{"compound": "lithium osmium hydride Li4OsH6", "space_group": "R-3c, rhombohedral", "system": "Ru substitutional on Os (Ru_{Os}), 1 of 4 replaced", "method": "DFT-r2SCAN", "unit-cell edge length a [Å]": 8.173, "c [Å]": 10.03, "⟨d⟩ from the doped site to its 6 NNs [Å]": 1.710, "volume change per atom [%]": -1.184}
{"compound": "Co2Si-type Pd2Sn", "system": "Pt substitutional on Sn (Pt_{Sn}), 1 of 8 replaced", "method": "DFT-r2SCAN", "unit-cell edge length a [Å]": 5.678, "lattice parameter b [Å]": 4.231, "c [Å]": 8.261, "⟨d⟩ from the doped site to its 10 NNs [Å]": 2.817, "volume change per atom [%]": -1.605}
{"compound": "MgCd2HgS4", "space_group": "I-42m", "system": "P substituting for S, 1 in 16", "method": "DFT-r2SCAN", "unit-cell edge length a [Å]": 5.784, "c [Å]": 11.88, "⟨d⟩ from the doped site to its 4 NNs [Å]": 2.508, "volume change per atom [%]": 0.131}
{"compound": "MnRhCoZn intermetallic", "space_group": "F-43m, cubic", "method": "DFT-PBEsol", "unit-cell edge length a [Å]": 5.782, "calculated density [g/cm3]": 9.696, "average distance from each atom to its closest neighbor [Å]": 2.504, "minimum atomic pair distance r_min [Å]": 2.504}
{"compound": "cubic strontium titanate", "system": "Au substitutional on Ti (Au_{Ti}), 25% Au substitution", "method": "DFT-r2SCAN", "unit-cell edge length a [Å]": 3.951}
{"compound": "Fe3Pt2Pd2Ni3 intermetallic", "space_group": "P4mm, tetragonal", "system": "Ag substitutional on Pt (Ag_{Pt}) (next to 8 Ni and 4 Pt), 25% Ag substitution", "method": "DFT-PBEsol", "unit-cell edge length a [Å]": 2.654, "c [Å]": 17.99, "⟨d⟩ from the doped site to its 12 NNs [Å]": 2.649, "volume change per atom [%]": 0.492}
{"compound": "LaPdAuSn2 intermetallic", "space_group": "P-1, triclinic", "method": "DFT-r2SCAN", "unit-cell edge length a [Å]": 4.663, "lattice parameter b [Å]": 4.683, "c [Å]": 10.74}
{"compound": "niobium nickel antimonide Nb3Ni5Sb5", "space_group": "C2, monoclinic", "system": "Ti substitutional on Nb (Ti_{Nb}) (site 1 of 2), 1 of 6 replaced", "method": "DFT-r2SCAN", "unit-cell edge length a [Å]": 13.06, "lattice parameter b [Å]": 5.923, "c [Å]": 9.269, "⟨d⟩ from the doped site to its 4 NNs [Å]": 2.479, "volume change per atom [%]": -0.320}
{"compound": "MgZn6O7", "space_group": "Cm", "system": "Ag substituting for Zn (site 3 of 6), 1 in 18", "method": "DFT-r2SCAN", "unit-cell edge length a [Å]": 14.00, "lattice parameter b [Å]": 3.242, "c [Å]": 7.925, "⟨d⟩ from the doped site to its 4 NNs [Å]": 2.211, "volume change per atom [%]": 1.327}
{"compound": "hafnium silicide Hf3Si2", "space_group": "P4/mbm, tetragonal", "system": "Mg substitutional on Hf (Mg_{Hf}) (4-fold site), 1 of 24 replaced", "method": "DFT-r2SCAN", "unit-cell edge length a [Å]": 6.986, "c [Å]": 3.671, "⟨d⟩ from the doped site to its 4 NNs [Å]": 2.795, "volume change per atom [%]": -0.111}
{"compound": "Pb4Se3Te", "space_group": "Imm2, orthorhombic", "system": "In substitutional on Pb (In_{Pb}) (site 2 of 3), 1 of 16 replaced", "method": "DFT-PBEsol", "unit-cell edge length a [Å]": 6.162, "lattice parameter b [Å]": 12.36, "c [Å]": 6.195, "⟨d⟩ from the doped site to its 6 NNs [Å]": 3.023, "volume change per atom [%]": -0.839}
{"compound": "PrSF", "space_group": "P4/nmm", "system": "O substituting for F, 25% O", "method": "DFT-PBEsol", "unit-cell edge length a [Å]": 3.866, "c [Å]": 6.778, "⟨d⟩ from the doped site to its 8 NNs [Å]": 2.550, "volume change per atom [%]": -2.483}